| Formula | Case | Theory | Remark | Result |
|---|---|---|---|---|
| amorphous SiO2 surface bearing 4.1 OH per square nanometer | etch step (*O)Si(OH)3 + H2O(g) → *OH + Si(OH)4(g) (H2O breaking the last Si-O back bond; once the site has reacted with 2 H2O), at the Si that starts bonded to O at 1.61, O at 1.61, O at 1.63 and O at 1.65 Å, whose 1.63 Å bond breaks, 1.45 nm² cell | r2SCAN+rVV10 | one patch of a glass that a learned potential made; one site of one small amorphous model; the surface is metastable, as it has a lower form | vacuum-aligned HOMO level of the starting slab -8.03 eV; vacuum-aligned LUMO level of the starting slab -1.81 eV; top of the slab's occupied states relative to vacuum at the end of the step, with any evolved gas removed -8.14 eV; lowest unoccupied orbital energy ε_LUMO of the slab relative to E_vac (post-step, any volatile product removed) -1.99 eV |
| F/Si(100)-(2×1) with F-Si-Si-F dimers | etch step (*Ge)(*Si)(*SiF)SiF + HF(g) → (*Ge)(*SiF)SiF2 + *SiH (HF breaking the Si-Si back bond; Ge in place of one of the site's Si neighbours), 1.18 nm² cell | r2SCAN+rVV10 | its k-points omit Γ, so the gap may be too wide | vacuum-aligned HOMO level of the starting slab -6.74 eV; vacuum-aligned LUMO level of the starting slab -5.31 eV |